DFT results

ORb6Te2 [P-3m1, no. 164]; r²SCAN+rVV10; formation energy from the elements: -1.22 eV atom⁻¹
O6PbPuRh [P-31c, no. 163]; HSE06; theoretical minimum direct energy gap: 1.68 eV
FeLiO4Si [Pc, no. 7]; r²SCAN+U; Fe 3d electron count per atom (filled states): 5.7; centroid of the occupied Fe 3d PDOS (E_VBM = 0): -5.06 eV; Si 3p electron count per atom (filled states): 0.9; centroid of the occupied Si 3p PDOS (E_VBM = 0): -3.87 eV; O 2p electron count per atom (filled states): 5.2; centroid of the occupied O 2p PDOS (E_VBM = 0): -2.34 eV
Ca4STe3 [P2/c, no. 13]; r²SCAN+rVV10; volume per atom: 29.6 Å3/atom
PaScTe4 [P2/m, no. 10]; r²SCAN+rVV10; volume per atom: 34.2 Å3/atom
AsCl6CuTl [C2, no. 5]; r²SCAN+rVV10; size of the spin moment per copper atom with spin-orbit interaction included: 0.55 μ_B
K3CaF6 [P21/c]; r2SCAN; volume per atom: 18.5 Å3/atom
PdSe6Ti3 [R-3, no. 148]; r2SCAN; C_abs/V of a small sphere in water (400–700 nm): 16 μm²/μm³; C_abs/V of a small sphere in water (700–1350 nm): 7.4 μm²/μm³
LiHf(CO3)(PO4) [Pmn21]; r2SCAN; a-axis hole mass m_h,a: 7.2 m_e; hole effective mass along the c axis: 25 m_e
MnO4P [Pnma, no. 62]; r²SCAN+U; E above hull: 5 meV atom⁻¹; density: 3.76 g/cm³ [measured: density 3.4 g/cm³ (purpurite)]
Ca2CuAu3 [Fmmm]; r2SCAN; reflectivity at 450 nm: 44 %; reflectivity at 550 nm: 53 %; reflectivity at 633 nm: 51 %; reflectivity at 650 nm: 50 %
NiO12P3TiZn [R3c, no. 161]; HSE06; theoretical bandgap: 0.86 eV
F5OSbTl2 [I4mm, no. 107]; r²SCAN + SOC; r2SCAN+SOC band gap: 3.29 eV
SrAg2BiSb [P4/nmm]; r²SCAN+rVV10; lightness (L*): 69; CIE 1976 a* coordinate: 1; colour coordinate b*: -8; colour coordinate C* (CIELAB): 8
CsTl3U2Te6 [C2/m]; r²SCAN+rVV10; minimum U–Te interatomic distance: 2.89 Å; minimum Tl–Te interatomic distance: 3.20 Å; minimum Cs–Te interatomic distance: 3.62 Å
C5H6Cl2HgI2N2 [P-1, no. 2]; r²SCAN+rVV10; E above hull: 312 meV atom⁻¹; cohesive energy E_c: 3.92 eV atom⁻¹; density: 3.48 g/cm³; heat of formation with spin-orbit effects included: -0.119 eV atom⁻¹
Ba2InScTe5 [Cmc2_1, no. 36]; r²SCAN+rVV10; absolute value of the nuclear quadrupole coupling constant of indium: 161 MHz; highest pure quadrupole resonance frequency of indium: 25.2 MHz
Cu2SF [Imma]; r2SCAN; magnetization M: 0.00 μB/atom
Al3Nb12Pd [Pmmm, no. 47]; r2SCAN; smallest niobium–niobium separation d_min: 2.50 Å; minimum Nb–Al interatomic distance: 2.86 Å; minimum Nb–Pd interatomic distance: 2.88 Å
C12H11ClO4S [P-1]; r²SCAN+rVV10; volume per atom: 10.3 Å3/atom
C8H8CuN10O4 [P2_1/c, no. 14]; r²SCAN+rVV10; E above hull: 445 meV atom⁻¹; cohesive energy E_c: 4.65 eV atom⁻¹; density: 1.97 g/cm³
TaV [Cmcm, no. 63]; r2SCAN; volume per atom: 15.8 Å3/atom
β-K2SO4-type O4SeTl2; r2SCAN; compression modulus: 24 GPa
Ca2Ga3Pd4 [Cmce, no. 64]; r2SCAN; absorptive part of the interband relative permittivity at 3 eV: 8.8; absorptive part of the interband relative permittivity at 5 eV: 5.6
MgSc2Zn3 [P-3m1, no. 164]; r2SCAN; ρλ along the worst axis: 12.4 ×10⁻¹⁶ Ω m²
CuGa2Rh4Y [P4/mmm, no. 123]; r2SCAN; average Bader volume of Y: 12.3 Å³; average Bader volume of Rh: 17.3 Å³; average Bader volume of Cu: 10.9 Å³; average Bader volume of Ga: 12.6 Å³
GaGeSr2 [Amm2, no. 38]; r2SCAN; average Bader volume of Sr: 22.3 Å³; average Bader volume of Ga: 35.8 Å³; average Bader volume of Ge: 39.0 Å³
AgAsO6Te [P-31c, no. 163]; r2SCAN; electron density-of-states effective mass: 0.36 m_e; conduction-band effective DOS at room temperature: 5.5e+18 per cm³; CB1–CB2 separation: 0.85 eV; hole eff. mass: 1.7 m_e; m*_DOS,h: 9.4 m_e; effective valence band density of states (300 K): 7.3e+20 per cm³
GdNO4 [Aem2, no. 39]; r²SCAN+rVV10; absolute value of the nuclear quadrupole coupling constant of nitrogen: 0.600 MHz; highest pure quadrupole resonance frequency of nitrogen: 0.536 MHz
AgAlCa [Pnma, no. 62]; r2SCAN (remark: metallic, and in good metals electrons carry most of the heat); B/G ratio: 2.20; longitudinal elastic wave velocity (v_l): 4.62 km s⁻¹; shear sound velocity: 2.46 km s⁻¹; v_m: 2.74 km s⁻¹; Θ_D: 291 K; lower limit of lattice thermal conductivity: 0.67 W/mK
C16H24N2NiO10S2 [P-1, no. 2]; r²SCAN+rVV10; minimum H–O interatomic distance: 0.97 Å; minimum H–C interatomic distance: 1.08 Å; minimum C–O interatomic distance: 1.25 Å; minimum N–O interatomic distance: 1.30 Å; minimum N–C interatomic distance: 1.36 Å; minimum C–S interatomic distance: 1.74 Å
Cl5RbV [Imm2, no. 44]; r²SCAN+U+rVV10; absolute value of the nuclear quadrupole coupling constant of vanadium: 11.9 MHz; highest pure quadrupole resonance frequency of vanadium: 2.41 MHz